First-principles data

| Crystal | Space group | Functional | Energy of formation [eV per atom] |
|---|---|---|---|
| Hf4Cu4Sn2Si2AsP3 | Fmm2 | SevenNet-0 (machine-learned potential) | -0.50 |